Simulation summary

Formula & Case & Theory & Remark & Result \\
\hline
a-In–Ga–Zn–O with cation ratio In:Ga:Zn = 2:1:1 & Ga atom (bonded to 4 O at 1.85 to 1.89 Å), quenched, defect-free, sample ID 3 & HSE06 on r2SCAN geometries & such values missed their lab check; a learned potential made the glass & ⁷¹Ga QCC (C_Q) -8.7 MHz \\
amorphous-phase InGaZnO4 & Ga atom (bonded to 4 O; 3.88 Å from the defect) at interstitial H (charge -1; as a hydroxyl; nearest metals In at 2.5 Å, In at 2.5 Å, In at 2.6 Å, Zn at 2.9 Å and Ga at 3.1 Å) & HSE06 on r2SCAN geometries & such values missed their lab check; a learned potential made the glass; metals trap two of the electrons, and in HSE06 such forms are almost never as stable as charge +1; includes a lasting rearrangement of the glass & ⁷¹Ga QCC (C_Q) 12.5 MHz \\
amorphous In-Ga-O with In:Ga = 1:1 & Ga atom (bonded to 5 O; 3.26 Å from the defect) at an O vacancy (charge 0; the missing O was bonded to 2 In and 1 Ga; nearest metals In at 1.8 Å, In at 2.3 Å, Ga at 3.0 Å, Ga at 3.1 Å and Ga at 3.3 Å) & LAK on r2SCAN geometries & such values missed their lab check; a learned potential made the glass & ⁷¹Ga QCC (C_Q) 19.1 MHz \\
amorphous Ga2O3 & Ga atom (with a share of the trapped electrons; neighbours O at 1.89, 1.92 and 2.08 Å; nearest metal Ga at 2.54 Å; 1.28 Å from the defect) at an O vacancy holding one H (charge -1; as H on metal; the missing O was bonded to 3 Ga; nearest metals Ga at 1.3 Å, Ga at 1.6 Å, Ga at 2.6 Å, Ga at 3.5 Å and Ga at 3.5 Å) & HSE06 on r2SCAN geometries & such values missed their lab check; a learned potential made the glass; metals trap two of the electrons, and in HSE06 such forms are almost never as stable as charge +1 & ⁷¹Ga QCC (C_Q) -34.6 MHz; asymmetry parameter of the nuclear quadrupole interaction 0.75 \\
amorphous In-Ga-Zn oxide (In:Ga:Zn = 1:1:4) & Ga atom (bonded to 5 O; 3.62 Å from the defect) at an O vacancy (charge +2; the missing O was bonded to 1 In and 3 Zn; nearest metals Zn at 2.4 Å, Zn at 2.4 Å, Zn at 2.4 Å, In at 2.6 Å and Zn at 3.1 Å) & DFT-r2SCAN & such values missed their lab check; a learned potential made the glass; includes a lasting rearrangement of the glass & ⁷¹Ga QCC (C_Q) 20.1 MHz; asymmetry parameter of the nuclear quadrupole interaction 0.76 \\
amorphous In-Ga-Zn oxide (In:Ga:Zn = 2:1:2) & Ga atom (bonded to 5 O; 2.77 Å from the defect) at interstitial H (charge -1; as a hydroxyl; nearest metals Zn at 2.4 Å, Ga at 2.5 Å, Ga at 2.6 Å, In at 2.8 Å and Ga at 2.8 Å) & HSE06 on r2SCAN geometries & such values missed their lab check; a learned potential made the glass; the structure isn't a minimum in HSE06; it may ionize in a larger cell; metals trap two of the electrons, and in HSE06 such forms are almost never as stable as charge +1; includes a lasting rearrangement of the glass & ⁷¹Ga QCC (C_Q) 8.0 MHz \\
amorphous In-Ga-Zn oxide (In:Ga:Zn = 2:2:1) & Ga atom (bonded to 4 O at 1.80 to 1.86 Å), defect-free, quenched sample 6 & LAK on r2SCAN geometries & such values missed their lab check; a learned potential made the glass & ⁷¹Ga QCC (C_Q) -16.5 MHz \\
a-In–Ga–Zn–O with cation ratio In:Ga:Zn = 1:1:2 & Ga atom (bonded to 5 O; 3.56 Å from the defect) at interstitial H (charge -1; as H on metal; nearest metals Ga at 1.6 Å, Zn at 2.1 Å, Zn at 3.0 Å, In at 3.2 Å and Zn at 3.3 Å) & HSE06 on r2SCAN geometries & such values missed their lab check; a learned potential made the glass; usually not the lowest form at this charge; includes a lasting rearrangement of the glass & ⁷¹Ga QCC (C_Q) 18.0 MHz \\
amorphous In-Ga-Zn oxide (In:Ga:Zn = 1:3:2) & Ga atom (bonded to 5 O at 1.84 to 2.11 Å), defect-free, quenched sample 2 & DFT-r2SCAN & such values missed their lab check; a learned potential made the glass; the sign means little, as η is near 1 & ⁷¹Ga QCC (C_Q) 17.6 MHz; asymmetry parameter of the nuclear quadrupole interaction 0.96 \\
a-In–Ga–Zn–O with cation ratio In:Ga:Zn = 1:2:1 & Ga atom (bonded to 4 O at 1.83 to 1.89 Å) (the higher in coupling of 2 such), quenched, defect-free, sample ID 2 & DFT-r2SCAN & such values missed their lab check; a learned potential made the glass & ⁷¹Ga QCC (C_Q) 19.2 MHz; asymmetry parameter of the nuclear quadrupole interaction 0.71 \\
amorphous In-Ga oxide (In:Ga = 1:2) & Ga atom (bonded to 4 O; 3.30 Å from the defect) (the lower in coupling of 2 such) at an O vacancy (charge +2; the missing O was bonded to 4 Ga; nearest metals Ga at 2.1 Å, Ga at 2.1 Å, Ga at 2.1 Å, Ga at 2.2 Å and Ga at 3.3 Å) & LAK on r2SCAN geometries & such values missed their lab check; a learned potential made the glass & ⁷¹Ga QCC (C_Q) -16.3 MHz \\
amorphous Ga-Zn-O with Ga:Zn = 1:2 & Ga atom (bonded to 4 O at 1.84 to 1.89 Å), quenched, defect-free, sample ID 1 & LAK on r2SCAN geometries & such values missed their lab check; a learned potential made the glass & ⁷¹Ga QCC (C_Q) -21.9 MHz \\